{"formula": "Li2AlGaTe4", "sg": "I-4", "xc": "WC", "remark": "doubtful: it includes the strain energy of another functional's geometry", "energy of mixing from LiGaTe2 and LiAlTe2 in the I-42d structure [meV/atom]": 0.736}
{"formula": "orthorhombic ordered PtGe₀.₅Si₀.₅(100)", "sg": "Pmn2₁, orthorhombic", "case": "3.6 Å thick layer", "xc": "PET-OMat-S (machine-learned potential)", "surface energy [J/m²]": 0.83}
{"formula": "tetragonal Sc₂O₂Se", "sg": "I4/mmm, tetragonal", "case": "neutral vacant O site (VO), periodic cell with 25 atoms", "xc": "HSE06+D3(BJ)-ATM", "theoretical widest gap near the Fermi level [eV]": 1.192, "theoretical gap between filled and empty levels [eV]": 0.662}
{"formula": "TaNbP2O10", "sg": "P4mm", "xc": "DFT-PBE", "shear modulus (Hill average) [GPa]": 57.98, "Young's modulus (Hill average) [GPa]": 145.5, "highest zone-centre vibration of the computed cell [cm⁻¹]": 1133, "energy of mixing from NbPO5 and TaPO5 in the P4/nmm structure [meV/atom]": 1.108, "Poisson's ratio (Hill average)": 0.255, "longitudinal speed of sound in a polycrystal [km/s]": 6.106}
{"formula": "rhombohedral ordered GaP₀.₂As₀.₄Sb₀.₄", "sg": "R3m, rhombohedral", "xc": "DFT-PBEsol", "energy of formation [eV per atom]": -0.20}
{"formula": "orthorhombic Mg₂Cu₂SnSb(100)", "sg": "Pmn2₁, orthorhombic", "case": "4.3 Å thick layer", "xc": "DFT-r2SCAN", "density of states within about 0.2 eV of the Fermi level [states/eV per atom]": 0.346}
{"formula": "monoclinic TaWAs₄", "sg": "Cm, monoclinic", "case": "neutral As on the W site (AsW), pure-element reservoirs, 36-atom supercell", "xc": "DFT-PBE", "defect formation energy [eV]": 1.74}
{"formula": "monoclinic SiGe₂N₄", "sg": "P2₁/m, monoclinic", "case": "neutral vacant Ge site (VGe) (site 1 of 2), periodic cell with 28 atoms", "xc": "DFT-HSE06", "theoretical widest gap near the Fermi level [eV]": 1.969, "theoretical gap between filled and empty levels [eV]": 0.000, "largest spin moment on one atom [μB]": 0.787}
{"formula": "Al3PAs2", "sg": "C222", "case": "neutral As vacancy (site 2 of 3), 24-atom cell, from the pure elements", "xc": "DFT (LDA)", "remark": "doubtful: it includes the strain energy of another functional's geometry", "defect formation energy [eV]": 4.18}
{"formula": "YIn2GaN4", "sg": "Cm", "xc": "DFT-PBE", "volume [Å³ per atom]": 15.5}
{"formula": "rhombohedral GdYSb₂", "sg": "R-3m, rhombohedral", "case": "neutral Gd on the Y site (GdY), pure-element reservoirs, 28-atom supercell", "xc": "DFT-r2SCAN", "remark": "doubtful: it includes the strain energy of another functional's geometry", "defect formation energy [eV]": 0.15}
{"formula": "trigonal ordered GaSe₀.₇₅S₀.₂₅", "sg": "P3m1, trigonal", "case": "neutral vacant Se site (VSe) (site 3 of 3), periodic cell with 32 atoms", "xc": "DFT (LDA)", "remark": "doubtful", "theoretical widest gap near the Fermi level [eV]": 0.287}